* hydroxylated α-Al2O3(0001), with 15.3 bridging OH per nm², band of the Mo-F stretch of F bonded to Mo (mixed with the bend of OH bonded to two Al; the lower in wavenumber of 2 such; one mode per cell) at the reacting site after the step O-H* + MoF6 → O-MoF5* + HF, 1.4 nm² cell: rev-vdW-DF2 (remark: such values missed their lab check in r2SCAN+rVV10; the product may have lower forms; less sure, as it couples to atoms that were held) harmonic vibrational frequency 556 cm^-1
* amorphous In-Zn oxide (In:Zn = 1:3), O atom (bonded to 1 In and 4 Zn; 2.58 Å from the defect) at an O vacancy holding one H (charge -1; as H on metal; the missing O was bonded to 2 In and 2 Zn; nearest metals Zn at 1.8 Å, In at 2.0 Å, In at 2.3 Å, Zn at 2.4 Å and Zn at 3.3 Å): HSE06 on r²SCAN geometries (remark: such values missed their lab check; a learned potential made the glass; it may ionize in a larger cell; metals trap two of the electrons, and in HSE06 such forms are almost never as stable as charge +1) ¹⁷O C_Q -1.90 MHz
* initially bare C-type (bixbyite) Y$_{2}$O$_{3}$(111) after HCl adsorption to a surface coverage of 6.2 per square nanometer, reaction HCl(g) → HCl(surface, split or whole), lateral cell area of 1.94 nm²: RPA@PBEsol//r²SCAN+rVV10 (remark: not checked against measurements; a rebuilt layer, which a real surface needn't reach) average ΔE of reaction over the coverage range from zero to the present coverage -1.99 eV
* Y substituting for W in free-standing monolayer 2H-WS$_{2}$: r²SCAN+rVV10 with spin–orbit coupling (remark: such values missed their lab check) charge-state transition level (+/0) referenced to the VBM -0.21 eV, charge-state transition level (+/0) under the CBM 1.92 eV, vacuum-aligned ε(+1/0) -5.93 eV, charge-state transition level (0/-) referenced to the VBM 0.62 eV, charge-state transition level (0/-) under the CBM 1.09 eV, vacuum-aligned ε(0/-1) -5.10 eV
* gas-phase reaction W(nPr)Cl5 → WCl5 + nPr: ωB97M-V//PBE0-D3(BJ) (remark: spin-orbit coupling is treated only roughly) bond-breaking enthalpy at 298 K 89.3 kJ/mol, Gibbs free energy of reaction at 298 K and 1 bar 28 kJ/mol, Gibbs free energy of reaction at 500 K and 1 bar -12 kJ/mol, Gibbs free energy of reaction at 700 K and 1 bar -52 kJ/mol
* isolated Si⁰–Zn⁰ atom pair, lowest state found, referenced to the free atoms: scalar-relativistic r²SCAN (remark: not checked against measurements) pair potential V(r) at r = 1.8 Å 0.856 eV, pair potential V(r) at r = 2 Å -0.557 eV, pair potential V(r) at r = 2.2 Å -1.032 eV
* dissociation of AsF$_{2}$Cl into AsFCl and F in the gas phase: r²SCAN-D4//ωB97X-D3(BJ) (remark: not checked against measurements) D_0 4.73 eV
* antipolar orthorhombic (Pbca) ZrO2 with Gd on 12.5% of the cation sites, Ti on 6.25% of the cation sites and compensating vacancies on 3.12% of the O sites, stress-free, one quasi-random Zr26Gd4Ti2O62 cell: r²SCAN+rVV10 (remark: not checked against measurements; 4f levels left out) theoretical E$_{gap}$ (counting any defect levels) 3.21 eV
* the gas-phase ion-pair formation e⁻ + SiCpF → SiCp⁺ + F⁻ + e⁻: B2GP-PLYP-D3(BJ)//ωB97X-D3(BJ) (remark: not checked against measurements) minimum energy thermochemically required for the reaction at 0 K 7.87 eV
* H-covered AlN(000-1), reaction Al(CH3)3(g) + H* → Al(CH3)2* + CH4(g) (exchange with a surface group; the molecule's C atom bonds to the surface group's H atom, and the rest of the molecule stays on the surface) at a surface N atom, H on three top atoms in four, 1.00 nm² cell: RPBE//r²SCAN+rVV10 (remark: not checked against measurements) E$_{a}$ from the adsorbed state 1.25 eV, transition-state energy relative to the separated reactants 0.31 eV, reverse barrier from the adsorbed products 1.24 eV
* an extra Ru atom in amorphous Y2Si2O7, charge -1, Fermi level at mid-gap, mean over cells' lowest sites: HSE06 on r²SCAN geometries (remark: not checked against measurements; a learned potential made the glass) dissolution energy with respect to a free Ru atom -0.52 eV
* fourth transition state in the aqueous cleavage of the Al-O bond of Al(OH)2(H2O)-OAl(OH)2(H2O) (a cluster model of Al2O3) by HO2⁻ (keeping its O-O bond), 3 further explicit waters, etchant at 1 mol/L, a path on which the metal first binds the new group; at this point: Al-O breaks: B3LYP-D4/C-PCM Al–O(leaving group) distance 2.462 Å, magnitude of the imaginary vibrational frequency 106 cm^-1
* borophosphosilicate glass with three B and two P to 14 Si (modelled as Si28B6P4O75), reaction B-O + HCl → B-Cl + H-O of one molecule with one B-O bond, at one 1.35 Å bond picked as typical, with the attacked B bonded to 3 O, and the leaving O to 1 B and 1 Si at an angle of 142° to the bond: r²SCAN on r²SCAN+rVV10 geometries (remark: barely checked against measurements; the glass is a bond-switching model; probably about 0.2 eV too low, to judge by coupled cluster on molecules; the highest of 2 saddles) energy of the transition state with respect to the separated reactants (free molecule and glass) 1.69 eV, activation energy relative to the molecule's lowest-energy state next to the bond 1.59 eV
* clean ($\bar{1}$11)-oriented monoclinic ZrO$_{2}$ surface, Si atom (in SiH3; bonded to 3 H, and to O of the surface) of reacted SiH4 (split into SiH3 (on O) and H (on Zr)), areal coverage of 0.75 per square nanometer: PBEsol ΔSCF on r²SCAN+rVV10 geometries (remark: not checked against measurements; other products may be lower) XPS chemical shift of Si 2p3/2 vs. Si bonded to 4 H in SiH$_{4}$(g) -1.46 eV
* zirconium substituted for niobium at the 180° domain wall on the (11$\bar{2}$0) plane of LiNbO$_{3}$ (space group R3c), Y-wall geometry, charge state -1, defect at (0.5, 0.5, 0.5) in the paraelectric parent's rhombohedral setting, one defect per 82 Å² of wall area: r²SCAN+rVV10 (remark: not checked against measurements; uncorrected for its images' field, which can attract the wall) activation energy of the single wall step that crosses the defect, taken in the easier direction 0.131 eV, migration barrier for the domain-wall step through the defect, harder direction 0.131 eV, overall migration barrier of the domain wall past the defect in the easier direction 0.313 eV, largest overall uphill energy for the domain wall to get past the defect, harder of the two directions 0.314 eV
* interstitial Bi atom in organosilicate glass (SiCOH) with 25% CH$_{2}$ bridges, for q = +1, averaged over cells with only the lowest-energy site of each counted: DFT-r2SCAN (remark: this method missed its lab check; the glass is a bond-switching model) distance from Bi to its nearest neighbor 2.17 Å
* IGZO (P2/m), Ga-site Mn (Mn$_{Ga}$), ordered cation arrangement, net magnetization 4 μB (q = 0), 5 μB (q = -1): HISS total mass-weighted distortion ΔQ (0/-1) 2.73 amu^½ Å, maximum displacement of any atom between the q = 0 and q = -1 geometries 0.26 Å
* a-SiO$_{2}$ (4.1 OH/nm²), surface O atom (bonded to H and Si, and to Ti of the adsorbate; 0.4 Å below the adsorbate-free surface's top heavy atom) beside intact adsorbed TiF4, areal coverage of 0.69 per square nanometer: r²SCAN on r²SCAN+rVV10 geometries (remark: one small patch, and a learned potential made the glass; the surface is metastable, as it has a lower form) Bader effective charge of oxygen in the ground state -1.46 e, Bader charge on core-ionised O, counting the hole's positive charge -0.87 e
* the reaction NbH3Cp2(g) + 2 Si2H6(g) → NbSi2(s) + 2 cyclo[CH(SiH3)CHCHCHCH](g) + 9/2 H2(g): r²SCAN+rVV10//rev-vdW-DF2 (remark: this method missed its lab check, putting depositions too far uphill) electronic energy of reaction -0.80 eV, reaction free energy at 200 °C with each gas at 1 bar -2.87 eV, reaction free energy at 300 °C with each gas at 1 bar -3.27 eV, reaction free energy at 400 °C with each gas at 1 bar -3.67 eV
* gaseous MoO2(acac), name: (acetylacetonato)dioxomolybdenum: B2GP-PLYP-D3(BJ)//ωB97X-D3(BJ) (remark: not checked against measurements) VIE 7.26 eV, adiabatic IE 6.90 eV, vertical electron affinity (VEA) 0.89 eV
* OSG (SiCOH) with a Si-CH$_{2}$-Si to Si-O-Si ratio of 1:3 (Si$_{32}$C$_{16}$O$_{48}$H$_{32}$ cell), reaction Si-C + H2 → Si-H + H-C of one molecule with one Si-C bond, pre-reactive complex, single site picked for low TS energy, d(Si–C) = 1.88 Å, attacked Si coordination 1 O + 3 C, leaving C coordination 2 H + 2 Si, angles to the bond at C = 107°, 108°, 117°: r²SCAN+rVV10 (remark: the glass is a bond-switching model) Bader effective charge of the Si being attacked 2.91 e, Bader effective charge of the departing C atom -1.46 e, atoms-in-molecules (AIM) net charge of the molecule's attacking hydrogen 0.01 e, Bader charge of the transferred hydrogen -0.01 e
* In dangling bond (backed by two As and one O) with added H near the interface of HfO2 on In-terminated InAs(001), d = 0.2 Å into InAs, measured from interface 1 (HfO$_{2}$ on the upper, cation-terminated (001) face of InAs): DFT-HSE06 (remark: one site in one model; a lower structure may be missing; not checked against measurements) energy released on binding a free H atom, with the defect in charge state 0 both before and after 2.58 eV, E$_{b}$ vs. free H atom (E$_{F}$ = E$_{V}$ of InAs, positive when bound) 1.57 eV, energy gain on capture of a neutral H atom from vacuum (Fermi level at the centre of the InAs gap, positive if exothermic) 1.70 eV, energy released on binding a free H atom with the Fermi level at the bottom of the InAs conduction band 1.82 eV
* gaseous AsH2(CF3), name: (trifluoromethyl)arsine: r²SCAN-D4//ωB97X-D3(BJ) adiabatic IE 9.94 eV
* tungsten disilicide (I4/mmm), C11b phase, under uniaxial compressive stress along [001]: DFT-r2SCAN (remark: not checked against measurements; approximate; only a few wavevectors were tested) soft-phonon-limited theoretical strength (true stress) 146.6 GPa, compressive engineering strain at first instability 16.0 %
* clean Si(001)-(2×1) under +1.5% biaxial strain, reaction SiH3CH3(g) → SiH2CH3* + H* (dissociative adsorption) at the two atoms of one dimer (bare Si and bare Si), 2.44 nm² slab cell: transition-state theory on r²SCAN+rVV10 (remark: this method missed its lab check on barriers) log10(k/s⁻¹) from the adsorbed state at 800 °C 11.0, log10(k/s⁻¹) from the adsorbed state at 1000 °C 11.2
* hafnium nitride (Fm$\bar{3}$m), F$_{i}$ migration, at the top of the highest barrier on the 3D diffusion pathway, 2 Hf and 2 N neighboring F: DFT-r2SCAN (remark: rough, from a coarse k-mesh) relaxation volume 15.0 Å^3
* the reaction dmap* + CH3OH* → Hdmap* + CH3O* on Ni(111), Hdmap: 1-dimethylamino-2-propanol, dmap: 1-dimethylamino-2-propoxide: rev-vdW-DF2 (remark: this method missed its lab check) energy barrier measured from the isolated adsorbed reactants 0.47 eV
* amorphous-state AlOF, reaction AlI* + F* + HI(g) → AlI2* + HF(g) at a top Al atom (originally bonded to 4 F and 2 O), 1.39 nm² cell of a rebuilt version of the surface: HSE06-D3(BJ)//r²SCAN+rVV10 (remark: not checked against measurements; a state may be metastable; one site of one small amorphous model) ΔE$_{rxn}$ for the ligand-uptake step 0.45 eV
* inward B diffusion at stepped Mo(321), 1.8 B/nm², most stable site at depth ≤ 2.15 Å → most stable site at 2.15–4.3 Å depth: BEEF-vdW + harmonic transition-state theory on rescaled rev-vdW-DF2 geometries and vibrations (remark: not checked against measurements) common logarithm of the first-order rate constant (s⁻¹) at 200 °C -6.7, common logarithm of the first-order rate constant (s⁻¹) at 300 °C -3.2, common logarithm of the first-order rate constant (s⁻¹) at 400 °C -0.8
* (10$\bar{1}$0)-oriented GaN whose outermost Ga atoms each carry one NH$_{2}$ and whose outermost N atoms each carry one H, Cl atom (in Cl3Hf; bonded to Hf; accepting an H bond from N; one of 3 alike) of the adsorbed product of the step N-H* + HfCl4 → N-HfCl3* + HCl, areal coverage of 1.01 per square nanometer: r²SCAN+rVV10 (remark: the product may have lower forms) d_Cl-Hf 2.45 Å, H···acceptor distance of the hydrogen bond accepted from N 2.44 Å, height z (z = 0 at the top heavy atom of the adsorbate-free surface) 1.3 Å
* α-Ga2O3 (R-3c), Sc on Ga's site, with the pure elements as reservoirs: DFT-HSE06 (remark: a hybrid suits this metal reservoir poorly; not checked against measurements) energy of defect formation with the Fermi level at the gap centre -4.12 eV, ground-state defect charge for E$_{F}$ − E$_{V}$ = E$_{g}$/2 0.00 e, defect formation energy at the valence band maximum (q = 0) -4.12 eV
* H/Cu(110) with 16.7 H atoms nm⁻² adsorbed on the originally clean surface, removal of one surface atom as CuH(g), lateral cell area of 0.72 nm²: rev-vdW-DF2//r²SCAN+rVV10 (remark: not checked against measurements; a rebuilt layer, which a real surface needn't reach; an upper bound) removal energy of the most easily removed site found, with surface species providing any ligands 2.84 eV